At the HSE06 at r2SCAN's lattice level, interstitial Cl paired with C on a lattice site in diamond cubic Si (charge +1, C1 symmetry, local vibrational mode: the 2nd highest of 3, mainly a stretch of Si-C) shows a harmonic vibrational frequency (64-site supercell, single k-point) of 623 cm-1. At the RPBE at r2SCAN's lattice level, a native O interstitial paired with substitutional C on the Si site in low quartz (O2Si) (charge +1, C1 symmetry, local vibrational mode: the highest of 2) (remark: its lab check passed, but had no case like this) shows a harmonic wavenumber ν̃ of 1475 cm-1. According to r2SCAN+rVV10, the band of the bend of NH bonded to two Si (the 4th highest in wavenumber of 4 such; one mode per cell) at the reacting site after the step N-H* + Si(nPr)Cl3 → N-Si(nPr)Cl2* + HCl on β-Si3N4(0001) with 6.0 NH2/nm² and 6.0 NH/nm² (slab model with a cell area of 1.5 nm²) (remark: such values missed their lab check in r2SCAN+rVV10; the product may have lower forms) has a band position (harmonic approximation) of 921 cm-1 and a harmonic wavenumber ν̃ of the deuterated analogue (D instead of H) of 663 cm-1. According to r2SCAN+rVV10, the band of the Hf-O stretch of OH bonded to Hf (one mode per cell) at the reacting site before the step O-H* + MoO2Cl2 → O-MoO2Cl* + HCl on hydroxylated m-HfO2(-111) with 2.3 terminal and 2.3 bridging OH groups per nm² (slab model with a cell area of 1.3 nm²) (remark: such values missed their lab check in r2SCAN+rVV10; less sure, as it couples to atoms that were held) has a band position (harmonic approximation) of 540 cm-1. At the r2SCAN+rVV10 level, the band of the bend of OH bonded to two Al and Hf (mixed with the skeletal bend at CH bonded to two C; the 3rd highest in wavenumber of 3 such; 3 modes per cell) at the reacting site after the step O-H* + Hf(MeCp)2Me(OMe) → O-Hf(MeCp)2(OMe)* + CH4 on hydroxylated (0001) surface of α-Al2O3 at a bridging OH coverage of 15.3 nm⁻² (slab model with a cell area of 1.4 nm²) (remark: such values missed their lab check in r2SCAN+rVV10; the product may have lower forms) shows a harmonic freq. (intensity-weighted avg.) of 862 cm-1. At the RPBE at r2SCAN's lattice level, interstitial N paired with interstitial N in 4H-CSi (4H polytype, charge -2, Cs symmetry, local vibrational mode: the highest of 6 found about its light atoms) (remark: further local modes may be missing) shows a harmonic wavenumber ν̃ of 1223 cm-1.